Simulation summary

Compound & System & Functional & Remark & Distance from the projectile to its nearest atom (at 37.7 fs) [Å] & Distance from the projectile to its nearest atom (at 55.4 fs) [Å] & Distance from the projectile to its nearest atom (at 71.8 fs) [Å] & Distance from the projectile to its nearest atom (at 88.1 fs) [Å] & Distance from the projectile to its nearest atom (at 104.8 fs) [Å] & Distance from the projectile to its nearest atom (at 119.7 fs) [Å] \\
\hline
pristine (100) facet of TiN & one impact of a neutral 35 eV Ar atom, along the surface normal, targeted 0.1 Å off the highest Ti atom, path 0.10 Å from Ti (0.2 Å deep) and 0.10 Å from N (2.2 Å deep), 0 K slab, depth zero at the host's highest atom, positive downward & r²SCAN molecular dynamics & one trajectory, not a mean & 2.49 & 3.02 & 3.23 & 3.69 & 4.40 & 4.62 \\